{"compound": "FeAs2O", "space_group": "Pmc21", "method": "PBEsol+DMFT", "calculated band gap E_g [eV]": 0.73}
{"compound": "Mg2Cd4SeTe5", "space_group": "P3m1", "method": "hybrid DFT (HSE06)", "electron effective mass m* [m_0]": 0.15}
{"compound": "Y2Sc3In2N7", "space_group": "R3m", "system": "-3% biaxial strain in the (0001) plane", "method": "DFT-PBEsol", "strain energy [meV per atom]": 31.36, "mean in-plane normal stress in the tension-positive convention [GPa]": -14.09}
{"compound": "MoV4", "space_group": "P-1", "method": "AM05", "DOS near E_F (about ±0.4 eV) [states/eV per atom]": 1.341}
{"compound": "Ta2Cu", "space_group": "I4/mcm", "method": "r2SCAN+rVV10", "DOS near E_F (about ±0.2 eV) [states/eV per atom]": 0.661}
{"compound": "TaAsO5", "space_group": "P4/nmm", "method": "r2SCAN+D3(BJ)", "calculated band gap E_g [eV]": 4.33}
{"compound": "ordered Sn0.125Ge0.25Si0.625", "space_group": "Pmm2", "system": "(100) plane strained biaxially by -2.4%", "method": "DFT (r2SCAN)", "softest optical mode frequency at q = 0 (negative if unstable) [cm⁻¹]": 71.81}
{"compound": "CoAu5", "space_group": "Cmmm", "method": "vdW-DF-cx", "remark": "not the ground state", "DOS near E_F (about ±0.2 eV) [states/eV per atom]": 0.951, "spin polarisation near the Fermi level [%]": -69.68, "largest atomic spin magnetic moment [μB]": 1.826}
{"compound": "HfTaNbC3", "space_group": "Imm2", "system": "-1% [100] uniaxial strain", "method": "DFT-PBEsol", "calculated band gap E_g [eV]": 0.00}
{"compound": "Cu2HgSnS4", "space_group": "I-42m", "system": "-2% [110] uniaxial strain", "method": "r2SCAN+SOC", "cell volume per atom [Å^3/atom]": 21.1}
{"compound": "Ta3Mn2Fe", "space_group": "P4/mmm", "system": "on the lattice of V3Mn2Fe", "method": "MACE-MPA-0 (machine-learned potential)", "softest optical mode frequency at q = 0 (negative if unstable) [cm⁻¹]": 100.5}
{"compound": "InGa2AlP4", "space_group": "P3m1", "system": "constrained to the InGa2AlAs4 lattice", "method": "hybrid DFT (HSE06)", "calculated smallest valence-to-conduction band gap at the same k-point [eV]": 1.475}
{"compound": "MgCdPb4S2Se4", "space_group": "Cm", "method": "DFT (r2SCAN)", "highest Γ-point phonon frequency of the simulation cell [cm⁻¹]": 296.7, "mixing energy relative to MgPb2SSe2 and CdPb2SSe2 in the Cmc21 structure [meV per atom]": 0.342}
{"compound": "Mg2SnPbS2Se2", "space_group": "Cm", "method": "PBE0-1/3", "calculated smallest valence-to-conduction band gap at the same k-point [eV]": 2.952}
{"compound": "TiZrVSe6", "space_group": "R3", "system": "on the lattice of TiZrSnSe6", "method": "r2SCAN+rVV10", "DOS near E_F (about ±0.2 eV) [states/eV per atom]": 0.407, "spin polarisation near the Fermi level [%]": 67.04, "largest atomic spin magnetic moment [μB]": 1.536}
{"compound": "TiZnSb", "space_group": "P4/nmm", "method": "PET-OMat-S (machine-learned potential)", "cell volume per atom [Å^3/atom]": 19.7}
{"compound": "PdNiF6", "space_group": "R-3", "system": "+2.25% shear strain between [0001] and [11-20]", "method": "r2SCAN+rVV10", "largest atomic spin magnetic moment [μB]": 1.700, "strain energy [meV per atom]": 1.099, "shearing stress [GPa]": 1.385}
{"compound": "Cu3In2FeS6", "space_group": "C2", "method": "DFT (r2SCAN)", "remark": "not the ground state", "total magnetic moment per atom [Bohr magnetons per atom]": 0.41}
{"compound": "MgZn2F6", "space_group": "P-31m", "system": "at a pressure of 8 GPa", "method": "DFT (r2SCAN)", "cell volume per atom [Å^3/atom]": 10.4}
{"compound": "W2Al", "space_group": "I4/mmm", "method": "DFT (r2SCAN)", "DOS near E_F (about ±0.2 eV) [states/eV per atom]": 0.695, "mean magnitude of the group velocity on the Fermi surface [10⁵ m/s]": 3.972}
{"compound": "ZnSn4Se5", "space_group": "I4", "method": "PET-MAD-S 1.6 (machine-learned potential)", "softest optical mode frequency at q = 0 (negative if unstable) [cm⁻¹]": -31.79}
{"compound": "SrCu2Al", "space_group": "R-3m", "method": "DFT (r2SCAN)", "calculated density [g cm⁻³]": 4.746, "mean nearest-neighbour distance [Å]": 2.617, "lattice parameter a [Å]": 4.268, "c [Å]": 16.09, "avg. NN distance at the Sr site (14 neighbors) [Å]": 3.450}
{"compound": "BaScCu2Ge2", "space_group": "P-3m1", "system": "constrained to the BaYCu2Ge2 lattice", "method": "HSE12+SOC", "calculated band gap E_g [eV]": 0.00}
{"compound": "Cd6TeSe5", "space_group": "Cm", "method": "DFT-PBEsol", "bulk elastic modulus [GPa]": 50}